Simulation summary

o-HfO2 (space group Pca2_1), Ti substitutional on Hf, charge +2, spin 1, about C1 symmetry, nucleus: Ti with 7 O at 1.91 to 2.25 Å, part of the defect, 2.25 Å from the atom with the most spin
functional: r²SCAN on HSE06 geometries
remark: not checked against measurements; a lower, rearranged state exists; the electron may be partly the host's own
C_Q(⁴⁷Ti): 31.9 MHz

rutile (O2Ti), Cr substitutional on Ti, charge 0, spin 1, about C2 symmetry, nucleus: Ti with 6 O at 1.90 to 2.01 Å, 2.93 Å from the atom with the most spin, mean of 2 alike
functional: HSE
remark: not checked against measurements
C_Q(⁴⁷Ti): -20.6 MHz
η_EFG: 0.11